compound	symmetry	case	theory	result
Ni4FeS4	I-42m	(112) surface, ending in Fe over 4 S and, on the other side, ending in 4 Ni over 4 S	DFT (r2SCAN)	surface energy averaged over both terminations 0.59 J/m2; directionally averaged mean tensile surface stress f -0.1 N/m
epsilon-Mg23Al30(10-11) surface	-	terminated by Mg over Al and, on the other side, terminated by Al over Mg	DFT (r2SCAN)	surface energy averaged over both terminations 0.74 J/m2; directionally averaged mean tensile surface stress f 1.0 N/m
monoclinic Sr2CdWO6(001) surface	-	terminated by O over 2 Sr and, on the other side, terminated by 2 O over CdW	DFT (r2SCAN)	surface energy averaged over both terminations 1.15 J/m2; position of filled surface states above the valence band edge 0.50 eV; directionally averaged mean tensile surface stress f 1.1 N/m
hexagonal Ti3AlC2(10-10) surface	P6_3/mmc	terminated by TiAl over TiC and, on the other side, terminated by TiC over TiC	DFT (r2SCAN)	surface energy averaged over both terminations 3.19 J/m2; directionally averaged mean tensile surface stress f 0.5 N/m
trigonal LaYAg2Sn2(10-12) surface	P3m1	terminated by a half layer of Ag over Sn	DFT (r2SCAN)	surface energy averaged over both terminations 1.05 J/m2; directionally averaged mean tensile surface stress f 0.7 N/m
trigonal Ge2Sb2S5(01-13) surface	P-3m1	terminated by S over Ge2Sb2S and, on the other side, terminated by S over S	r2SCAN+rVV10	surface energy averaged over both terminations 0.22 J/m2; directionally averaged mean tensile surface stress f 0.9 N/m
tetragonal Sr2Ni4InSb3(001) surface	P-4m2	terminated by a half layer of Sr over Sb and, on the other side, terminated by a half layer of Sr over Ni	DFT (r2SCAN)	surface energy averaged over both terminations 1.11 J/m2; directionally averaged mean tensile surface stress f -0.1 N/m
hexagonal Na2O2(11-20) surface	P-62m	terminated by Na over 2 Na and 6 O and, on the other side, terminated by 2 Na over Na and 6 O	DFT (r2SCAN)	surface energy averaged over both terminations 0.63 J/m2; position of filled surface states above the valence band edge 0.14 eV; directionally averaged mean tensile surface stress f 0.3 N/m